Compound & Symmetry & System & Theory & Remark & Result \\
\hline
Al$_3$Ti & I4/mmm, tetragonal & hydrogen–vacancy complex (H$_{\mathrm{i}}$–V$_{\mathrm{Ti}}$), TiAl3 prototype, Pearson symbol tI8 & LAK + defect scattering theory & not checked against measurements & direction-averaged residual resistivity per atomic percent in the dilute limit 38.6 μΩ cm per at.% \\
(101)-oriented alpha-cristobalite SiO$_2$ with 4.9 Q3 Si-OH surface sites per nm² & - & band of the antisymmetric Ge-O stretch of OH bonded to Ge (one mode per cell) at the reacting site before the step Ge-O-H* + Hf(NMe2)4 → Ge-O-Hf(NMe2)3* + HNMe2 (earlier: GeCl4 binds at O-H and loses Cl as HCl, then H2O replaces the grafted group's Cl with OH, releasing HCl (three times)), computational cell 1.6 nm² in area & r2SCAN+rVV10 & not checked against measurements & IR intensity per cell with the field normal to the surface 86 km/mol \\
amorphous Ga-Zn oxide (Ga:Zn = 1:2) & - & O atom (bonded to 1 Ga and 3 Zn; 3.95 Å from the defect) at an O vacancy holding one H (charge +1; as H on metal; the missing O was bonded to 1 Ga and 3 Zn; nearest metals Zn at 1.8 Å, Zn at 1.9 Å, Zn at 2.8 Å, Ga at 3.0 Å and Zn at 3.2 Å) & DFT-r2SCAN & not checked against measurements; a learned potential made the glass; includes a lasting rearrangement of the glass; without the cell's charged background, about 0.2 eV higher per unit of positive charge; with the core hole its sign may differ & O 1s XPS binding energy shift (initial-state approximation) referenced to the mean of all O sites in the defect-free film 0.12 eV; initial-state contribution to the O 1s binding energy shift, referenced to the same atom with no defect present -0.16 eV \\
Si-O bond breaking in Si(CH$_2$Cl)(CH$_3$)$_2$-OSiH$_3$ by water attack aided by H$_3$PO$_4$ in water, as a cluster model of a silylated oxide or low-k film & - & 3 additional explicit water molecules, 1 M etchant, direct pathway without adduct formation & PBE0-D3(BJ)/SMD//B3LYP-D4 & this method missed its lab check & activation free energy at 25 °C (largest rise from the reactants or any earlier minimum) 104.9 kJ mol⁻¹; log10 of the Eyring rate constant per bond (s⁻¹) at 25 °C and 1 M etchant -5.6 \\
rutile TiO$_2$ with 1 Ti replaced by Y and 1 interstitial lithium in a supercell of 16 formula units & - & relaxed to zero stress, lowest-energy configuration sampled, SG P1 & DFT-PBEsol & not checked against measurements; the rutile cell can't hold a distortion that may lower it & lowest optical phonon frequency ω(Γ) for the 49-atom cell with no LO-TO correction 60 1/cm; highest zone-centre optical phonon frequency in the 49-atom cell without LO-TO splitting 802 1/cm \\
uncharged 180° domain wall in a CuInP2S6-type monolayer of CuSbP2S6 & - & started between two rows of mobile ions, two walls per 4 cells & DFT (LDA) & not checked against measurements; the wall may be at a saddle, and functionals differ widely & domain-wall energy per unit length (negative when stripes are favoured) -6.93 meV/Å; maximum-slope wall width between rows 5.7 Å; ratio of the peak polar displacement between domain walls to that of the monodomain layer 0.96 \\
amorphous Ga2O3 & - & Ga atom (bonded to 4 O at 1.84 to 1.87 Å), defect-free, quenched sample 7 & r2SCAN with semicore states & such values missed their lab check; a learned potential made the glass & quadrupole interaction constant C_Q of the ⁷¹Ga nucleus -13.0 MHz \\
free-standing (111) slab of polar orthorhombic (Pca21) HfO$_2$ with 5 cation layers & - & polar c axis, 1 O replaced by N on the positive surface and as many H⁺ adsorbed on the negative surface per 45 Å² cell & r2SCAN+rVV10 & not checked against measurements; sensitive to the arrangement of H & vacuum level difference between the polar faces (positive minus negative) 0.46 eV \\
rutile O$_2$Ti & P4$_2$/mnm, tetragonal & magnesium–magnesium complex (Mg$_{\mathrm{Ti}}$–Mg$_{\mathrm{Ti}}$), charge -1, spin 1/2, about C1 symmetry, nucleus: Mg with 6 O at 1.90 to 2.07 Å, part of the defect, 2.07 Å from the atom with the most spin & DD-PBE0 on HSE06 geometries & this charge is never the stable one; the sign means little, as η is near 1 & e²qQ/h for ²⁵Mg 3.95 MHz \\
pair of neighbouring P_Se substitutional defects in the same plane of a free-standing 2H-WSe$_2$ monolayer & - & - & DFT-HSE06 & not checked against measurements & formation energy when neutral (from black P and solid Se) 3.08 eV \\
formation of RhHBrCl3 from RhCl3 and HBr by gas-phase oxidative addition & - & - & r2SCAN-D4//ωB97X-D3(BJ) & the same calculation in ωB97M-V missed its lab check on transition metals' reaction enthalpies; a ground state's spin is unsure; a species has a lower, rearranged form & heat of reaction ΔH at 298 K -18.8 kJ mol⁻¹ \\
monoclinic O$_2$Zr & P2$_1$/c, monoclinic & gallium on the zirconium site, charge +2, spin 3/2, about C1 symmetry, nucleus: O with 3 Zr at 2.06 to 2.14 Å, 4.72 Å from the atom with the most spin & DD-PBE0 on HSE06 geometries & a lower, rearranged state exists & a$_{iso}$(¹⁷O) -2.83 MHz; axial component of the ¹⁷O hyperfine tensor, (A∥ − A$_{iso}$)/2 -3.92 MHz; e²qQ/h for ¹⁷O -0.64 MHz; Voronoi spin population of the atom 0.069 electrons \\
amorphous In-Ga-Zn oxide (In:Ga:Zn = 2:3:1) & - & O atom (of a hydroxyl; neighbours Ga at 1.96 Å (which has 5 O), Ga at 2.09 Å (5 O), In at 2.19 Å (6 O); H at 0.989 Å; 0.99 Å from the defect) at interstitial H (charge +1; as a hydroxyl; nearest metals Ga at 2.6 Å, Ga at 2.6 Å, In at 2.7 Å, Zn at 2.8 Å and Ga at 2.8 Å), 1 eV broadening, energy scale calibrated to ZnO's measured peak & r2SCAN with half a core hole & such values missed their lab check; a learned potential made the glass; includes a lasting rearrangement of the glass & oxygen K-edge XAS onset (0.25 Mb cross-section threshold) 534.01 eV; center of mass of the O K-edge XAS spectrum between 528 and 548 eV 540.87 eV; O K-edge XANES peak energy (peak 1 of 2) 535.6 eV; O K-edge NEXAFS peak energy (2nd peak out of 2) 542.3 eV \\
rhombohedral LaAlO3 & R-3c & N on O's site next to a vacancy of Al, charge +2 & DFT-r2SCAN & - & 2-atom average of the O net atomic charge (Bader) at 3.1 Å from the defect center -1.56 e; Q_O (Bader, single atom at r = 3.3 Å from the defect centre) -1.45 e; Q_Al (Bader, single atom at r = 4.0 Å from the defect centre) 2.50 e; Q_La (Bader, single atom at r = 4.1 Å from the defect centre) 2.15 e; Q_O (Bader, single atom at r = 4.4 Å from the defect centre) -1.58 e \\
the product complex of the gas-phase silylation RhCl3 + SiHCl3 → Rh(SiCl3)Cl2 + HCl & - & singlet & ωB97X-D3(BJ) & a ground state's spin is unsure & entropy relative to the separated reactants at 298 K and 1 bar -156.3 J/(mol K) \\
aqueous-phase oxidation of the Ge-Ge bond of GeH(GeH$_3$)$_2$-GeH$_3$ (Ge cluster model) by PAA + HF & - & 3 additional explicit water molecules, 1 M preassociated etchant, single-step oxidation & r2SCAN-D4/SMD//B3LYP-D4 & this method missed its lab check & free energy of the pre-reaction complex with respect to the isolated reactants at 25 °C 19.3 kJ mol⁻¹; Gibbs energy of the transition state relative to the separated reactants (2 Ge-O bonds form, Ge-Ge breaks, O-O breaks and H transfer, 25 °C) 95.1 kJ mol⁻¹; ΔG of the product complex vs. separated reactants (25 °C) -320.5 kJ mol⁻¹ \\